Simulation summary

- ordered Mg0.6Hg0.4Se0.2Te0.8 [R3m], (0001) biaxial strain, ε = -1%: MACE-MPA-0+D3(BJ) (machine-learned potential) ΔE vs. the undeformed cell 1.562 meV atom⁻¹, average in-plane stress (σxx + σyy)/2 (tensile > 0) -0.773 GPa
- Ca2MgS3 [P-3m1]: PBEsol (remark: without LO-TO splitting) highest Γ-point phonon frequency 342 cm^-1
- Ir2Tl5 [C2/c]: HSE06 atomic volume 23.3 Å3/atom
- LiAl2B6 [P6/mmm]: PBEsol (remark: without LO-TO splitting) highest Γ-point phonon frequency 911 cm^-1
- La4VP2Se [P2/m]: AM05 (remark: not the ground state) magnetic moment per atom 0.49 Bohr magnetons per atom
- Zr2TiS4Se2 [P3m1]: PET-MAD-S 1.6+D3(BJ) (machine-learned potential) ΔHf -1.65 eV/atom
- Mg2In2O5 [P63/mmc]: vdW-DF2 electron effective mass 0.25 m_e
- ordered CaZr0.5Ti0.5N2 [P4mm]: HSE06 (remark: doubtful) electron effective mass 0.37 m_e
- TiNb2Al [P42/mmc], with the lattice vectors of TiNb2Sn: r2SCAN mean nearest-neighbour distance 2.687 Å, mean distance d_avg of the 12 nearest atoms from the Al site 2.953 Å
- Nb3Cr2 [P4/mmm], with the lattice vectors of W3Cr2: mBEEF DOS within ~0.2 eV of EF 0.768 states/eV per atom
- MoIr3Co2 [P-6m2], with the lattice vectors of MoCu3Co2: PBEsol+DMFT largest local d moment surviving at long times in the paramagnet 0.585 μ_B, max. instantaneous d moment 1.721 μ_B, quasiparticle mass enhancement 1.605
- AuPbAs [P213]: PET-OMAD-S (machine-learned potential) (remark: without LO-TO splitting) highest Γ-point phonon frequency 181 cm^-1